Computed values

| Formula | Symmetry | System | experiment | Theory | Remark | Calculated electronic band gap [eV] |
|---|---|---|---|---|---|---|
| thenardite (Na2SO4) | Fddd | (001) surface, 6.2 Å film | - | HSE06@PBE | - | 6.33 |
| chalcopyrite AgAlS2(110) surface | I-42d, tetragonal | 8.0 Å film | bulk AgAlS2 (chalcopyrite, I-42d): band gap 3.13 eV | HSE06 hybrid DFT | - | 3.21 |
| PbCdSnSe3 | Cm, monoclinic | - | - | DFT (PBE) | doubtful: the gap is so narrow that the bands may be crossed or inverted | 0.07 |
| BiSbTe3 | R3m | sheet, 2 layers | - | PBE0@PBE | - | 1.15 |